First-principles data

crystal & space group & system & theory & remark & result \\
\hline
chlorine azide (N$_{3}$Cl) & Cmc2$_{1}$ & at a pressure of 2 GPa & rVV10 & - & volume 15 Å3/atom \\
AgCuIn$_{2}$ & I4/mmm & - & HISS & - & near-Fermi-level density of states (DOS, window half-width ≈ 0.2 eV) 0.259 states/eV per atom; mean Fermi velocity ⟨v$_{F}$⟩ 13.19 10⁵ m/s \\
MnNi$_{4}$ & I4/m & - & GGA-PBEsol & - & calculated band gap 0.0 eV \\
Li2Mg2AlGaO6 & C2 & - & LAK & - & m$_{e}$* 0.41 m_0 \\
MoNi$_{2}$Ru & P4/mmm & - & HSE & without LO-TO splitting & maximum zone-center phonon frequency (no LO-TO splitting) 229 1/cm \\
Y$_{4}$Cu$_{2}$LiAgC$_{2}$ & I4/mmm & - & GGA-PBEsol & - & bulk modulus B$_{0}$ 92 GPa \\
Sr$_{2}$Si$_{2}$AsP$_{3}$ & C2 & - & HSE & - & enthalpy of formation -0.7 eV atom⁻¹ \\
In$_{2}$AlNAs$_{2}$ & P3m1 & - & HSE & - & lowest Γ-point phonon frequency excluding acoustic modes (imaginary reported as negative) 40.94 1/cm \\
zinc-blende ZnS & F-43m & strained +4.5% in shear between [110] and [001] & Stillinger-Weber (force field) & - & strain energy per atom 3.191 meV per atom; σ$_{shear}$ 1.233 GPa \\
MgSnF6 & Fm-3m & - & PBEsol+D3(BJ)-ATM & - & volume 15 Å3/atom \\
yttrium hafnate (Y$_{2}$Hf$_{2}$O$_{7}$) & C2/m & - & r²SCAN & - & volume 16 Å3/atom \\
Ca$_{2}$AlBiO$_{6}$ & I4/m & - & GGA-PBEsol & without LO-TO splitting & maximum zone-center phonon frequency (no LO-TO splitting) 721 1/cm \\
Hg5S3Te2 & Imm2 & - & HSE & doubtful: it includes the strain energy of another functional's geometry & enthalpy of formation -0.2 eV atom⁻¹ \\
ZrPbO$_{4}$ & I-4m2 & - & GGA-PBEsol & - & highest Gamma-point phonon wavenumber of the calculated cell 726.0 1/cm \\
ErFe2Si2 & I4/mmm, #139 & +1% isotropic strain within the (001) plane & MS-B86bl & doubtful & near-Fermi-level density of states (DOS, window half-width ≈ 0.2 eV) 1.498 states/eV per atom \\
RhCuAs & F-43m & - & HSEsol+SOC & - & near-Fermi-level density of states (DOS, window half-width ≈ 0.2 eV) 0.494 states/eV per atom; mean Fermi velocity ⟨v$_{F}$⟩ 7.836 10⁵ m/s \\
B$_{4}$AsN$_{3}$ & P-43m & - & HSE & - & crystallographic density D$_{x}$ 4.361 g/cm3; mean nearest-neighbour (NN) spacing 1.684 Å; lattice parameter a 3.936 Å; average distance from N to its 4 nearest neighbors 1.657 Å; average distance from As to its 4 nearest neighbors 1.867 Å \\
AlB$_{4}$N$_{5}$ & Imm2 & - & PET-OMat-S+D3(BJ) (machine-learned potential) & without LO-TO splitting & maximum zone-center phonon frequency (no LO-TO splitting) 1137 1/cm \\
KTaF6 & R-3 & - & r²SCAN & - & lowest Γ-point phonon frequency excluding acoustic modes (imaginary reported as negative) 13.47 1/cm; ⟨ε$_{∞}$⟩ 1.684; n$_{∞}$ (orientational average) 1.298; double refraction (n$_{e}$ − n$_{o}$) 0.000 \\
CsTaOCl$_{4}$ & C2 & - & GGA-PBEsol & doubtful & harmonic average of the effective mass of holes over crystal directions 2.126 m_0 \\
Pd$_{2}$PtCu & P4/mmm & - & N12 & - & volume 14 Å3/atom \\
AgHfPd & P4/nmm & - & HSEsol & - & calculated band gap 0.0 eV \\
AgTl$_{2}$GaF$_{6}$ & P-3m1 & - & PET-MAD-S 1.6 (machine-learned potential) & - & volume 18 Å3/atom \\
Zr$_{2}$VAl$_{3}$ & R-3m & -1.2% [0001] uniaxial strain & TM & - & near-Fermi-level density of states (DOS, window half-width ≈ 0.2 eV) 0.900 states/eV per atom; spin polarization near the Fermi level -8.46 %; largest local spin magnetic moment μ$_{spin}$ 0.493 μB \\
Ba$_{2}$AuO$_{2}$F & R-3m & - & DFT-LDA & doubtful & harmonic average of the effective mass of holes over crystal directions 3.672 m_0 \\
CaLa$_{2}$Zn & P4/mmm & ε$_{biax}$ = -1.6% in the (100) plane & HSE & - & near-Fermi-level density of states (DOS, window half-width ≈ 0.2 eV) 0.656 states/eV per atom; strain energy per atom 2.753 meV per atom; mean in-plane stress (negative in compression) -0.838 GPa \\
Ca$_{2}$MgNBi & P4/mmm & - & optPBE-vdW & - & volume 22 Å3/atom \\
HfZrC & P3m1 & - & GAM & - & elastic stiffness constant C$_{13}$ 58.64 GPa; elastic stiffness constant C$_{33}$ 270.0 GPa; elastic stiffness constant C$_{44}$ 30.02 GPa; isotropically averaged Drude plasma energy 3.568 eV; bare in-plane plasma frequency ω$_{p}$,ab 4.057 eV; c-axis Drude plasma frequency 2.298 eV \\
TaCr$_{2}$ & Fd-3m & - & GGA-PBEsol & without LO-TO splitting & maximum zone-center phonon frequency (no LO-TO splitting) 421 1/cm \\
VAu$_{3}$ & P4/mmm & - & PET-MAD-S 1.6 (machine-learned potential) & not the ground state; without LO-TO splitting & maximum zone-center phonon frequency (no LO-TO splitting) 241 1/cm \\
InAl$_{7}$N$_{5}$P$_{3}$ & Pm & - & r²SCAN & - & lattice parameter a 5.968 Å; cell parameter along the b axis 3.442 Å; c lattice constant 11.15 Å; crystallographic density D$_{x}$ 3.384 g/cm3; mean nearest-neighbour (NN) spacing 2.011 Å; β angle of the conventional unit cell 90.44 ° \\
ordered Cd$_{0.5}$Hg$_{0.5}$S & C2 & ε$_{biax}$ = +1.2% in the (010) plane & GGA-PBEsol & without LO-TO splitting & maximum zone-center phonon frequency (no LO-TO splitting) 319 1/cm \\